First-principles data

crystal & symmetry & functional & spontaneous polarization [μC cm⁻²] \\
\hline
molybdic anhydride & #33 & r2SCAN+U, at 0 K, by one route & 59.0 \\
neodymium(III) nitride & #186 & r2SCAN, at 0 K, by one route & 30.5 \\
KSr₂BiTi₄O₁₂ & #25 & r2SCAN, at 0 K, by one route & 63.1 \\
Sr2Bi2ZnTi3O12 & Cm & r2SCAN, at 0 K, by one route & 119.9 \\
LiAl₂NbN₄ & #4 & r2SCAN, at 0 K, by one route & 119.2 \\
Li5Al10Nb3V2N20 & P21 & r2SCAN, at 0 K, by one route & 123.9 \\
MnF2 & Pca21 & r2SCAN+U, at 0 K, by one route & 21.4 \\
KTi₂SbO₆ & #28 & r2SCAN, at 0 K, by one route & 129.2 \\
rubidium lead trifluoride & #161 & r2SCAN, at 0 K, by one route & 0.3 \\
bismuth selenide bromide & #62 & r2SCAN+D4, at 0 K, by one route & 0 \\
CdZnO₂ & #33 & r2SCAN, at 0 K, by one route & 73.1 \\
Na₆CuIn₇Se₁₄ & #146 & r2SCAN, at 0 K, by one route & 6.0 \\